DFT results

When interstitial H near the interface of pseudomorphic Ge on Si(001) (0.0 Å into the Si from interface 1, bonded to 1 Ge + 1 Si at charge +1, bonded to 1 Si at charge -1) is calculated with DFT-HSE06 (remark: one site in one model; shallow levels aren't counted), the stable charge across the gap of Ge is -1 e.
We ran DFT-r2SCAN on an O vacancy with added 2 H near the interface of Al2O3 on Ge(001) (0.4 Å into the amorphous Al2O3 from interface 1, the upper (001) face of Ge against Al2O3) (remark: one site in one model; shallow levels aren't counted; the passivant doesn't stay bonded at the defect) and found that its stable charge across the gap of Ge is 0.00 e.
We ran DFT-HSE06 on V_O near the SiO2/Ge(001) interface (site in the amorphous SiO2 film, 5.3 Å off interface 2, CN = 2 (Si)) (remark: one site in one model; shallow levels aren't counted) and found that its stable charge across the gap of Ge is 0.00 e.